A Ta interstitial in GaSb (gallium antimonide) (under the most favourable growth conditions for the dopant, Δμ_Ta = -0.41 eV relative to the elemental phase) was studied in r²SCAN+rVV10 with HSE06 band edges (remark: an unsure finite-size correction; a lower state may be missing; not checked against measurements), where its formation energy (charge +2, Fermi level at VBM) equals 3.09 eV, its formation energy (charge +1, Fermi level at VBM) equals 3.54 eV, its formation energy (charge 0, Fermi level at VBM) equals 4.26 eV, its formation energy (charge -1, Fermi level at VBM) equals 5.26 eV and its midgap formation energy equals 3.97 eV. Within CCSD(T)//ωB97X-D3(BJ), the gas-phase electron-impact dissociative ionization ScCl3 + e⁻ → Cl⁺ + ScCl2 + 2e⁻ (remark: not checked against measurements) is found to have a thermochemical reaction threshold ΔE(0 K) of 18.36 eV. an excess oxygen atom in a-Ti35Si22N43 (in one cell, at the highest saddle of the easiest endless path, with nearby atoms Si 1.70, Ti 1.98, Ti 2.09 Å away, without zero-point energy) was studied in PBEsol on rescaled r²SCAN geometries (remark: not checked against measurements; a site's energy may be too low, if the glass itself settled; a most stable site has a host atom moved to another place, and a lower one may have been missed; for H in metallic glasses such barriers are mostly above the measured ones; a learned potential made the glass), where its activation energy for diffusion equals 1.87 eV. Substitutional Se in Si (silicon) (charge +1, spin 1/2, about Td symmetry, nucleus: Si with 4 Si at 2.34 to 2.36 Å, 2.34 Å from the atom with the most spin, mean of 12 alike) was studied in DD-PBE0 on HSE06 geometries, where its spin-up minus spin-down electron count in the atom's Voronoi cell equals 0.008 electrons. Within LAK on r²SCAN geometries, InP:Te (F-43m, N_Te = 6.1×10²⁰ cm⁻³, 3.12% of P sites) (periodic dopant array, charge state q = 0, cell fixed to the undoped r2SCAN+rVV10 lattice, no SOC) (remark: not checked against measurements; the sampled k-points may miss some valleys) is found to have a Fermi level relative to the conduction band minimum of 0.808 eV. Within r²SCAN+rVV10, ClF3 adsorption on TiN(111) carrying a complete O overlayer in the positions of the next N plane (adsorbed as the whole molecule, 1.08 per square nanometre) (remark: not checked against measurements; an idealized termination; at best metastable, as a reacted form is lower in r2SCAN+rVV10) is found to have an adsorption energy E_ads (negative = exothermic) of -0.37 eV. Within r²SCAN+rVV10, HfO2:Ni (Pca2₁, 3.12% cation-site substitution, 1.56% of O sites vacant for charge balance) (fully relaxed Hf31NiO63 supercell, one special quasi-random structure) is found to have an average Bader charge of Ni of 1.28 e, an average Bader charge of Hf of 2.73 e and an average Bader charge of O of -1.36 e. the Σ51 (551)[1-10] symmetric tilt grain boundary in bcc Mo was studied in RPBE (remark: the same calculation in r2SCAN missed its lab check), where its GB energy equals 1.608 J/m^2.